First-principles data

crystal	system	functional	remark	result
amorphous Si<sub>3</sub>N<sub>4</sub> with 4.3×10¹⁴ cm⁻² NH<sub>2</sub> and 4.3×10¹⁴ cm⁻² NH	reaction [C2H4S2]H* + Ru(EtCp)2 → [C2H4S2]Ru(EtCp)* + EtCpH (Ru(EtCp)2 = bis(ethylcyclopentadienyl)ruthenium) at a full inhibitor layer of 1,2-ethanedithiol (bound by ethanedithiol + NH2* → C2H5S2* + NH3; 3.4 per nm²), less one molecule per cell,, 1.16 nm² supercell, gas pressure 10 Pa	transition-state theory on HSE06-D3(BJ)//r2SCAN+rVV10	not checked against measurements; a lower path may exist; its edge-sharing tetrahedra may be unusually reactive; one patch of a glass that a learned potential made; the product can fall back, so it assumes a further step that takes 1 s; the reference layer relaxed to a lower form; the slab has a lower form; with estimated vibrations	log10 of the net turnover frequency in s⁻¹ at 150 °C, neglecting competing reactions -13.2; log10 of the net turnover frequency in s⁻¹ at 250 °C, neglecting competing reactions -12.8; log10 of the net turnover frequency in s⁻¹ at 350 °C, neglecting competing reactions -10.3
(111)-oriented TiN terminated by a full monolayer of fluorine instead of the next plane of nitrogen	tetrakis(ethylmethylamido)hafnium adsorbed, 0.93 nm² supercell, gas pressure 10 Pa	transition-state theory on optB88-vdW//r2SCAN+rVV10	not checked against measurements; crowded by its periodic images	log₁₀ of the equilibrium fractional surface coverage of the undissociated molecule at 250 °C, reactions excluded -3.9